With DFT (r2SCAN), we obtain for SnCu2MgSeTe3 [Cm] a heat of formation of -0.4 eV atom⁻¹.